Calculated properties

We ran DFT-HSE06 on oxygen-site fluorine next to oxygen-site fluorine in rutile titanium dioxide (charge +1, spin 1/2, about C1 symmetry, nucleus: Ti with 6 O at 1.86 to 2.03 Å, 2.87 Å from the atom with the most spin) (remark: hardly checked against measurements for such a metal; this charge is never the stable one; much of the isotropic part may be the PAW potential's error; the orbital term is left out, and may be large) and found that its smallest-magnitude principal value of the ⁴⁷Ti hyperfine tensor is -0.60 MHz, its ⁴⁷Ti hyperfine matrix eigenvalue with the second-largest absolute value is 1.72 MHz, its principal value of A(⁴⁷Ti) with the largest magnitude is 3.37 MHz and its core contribution to A_iso(⁴⁷Ti) is 4.52 MHz.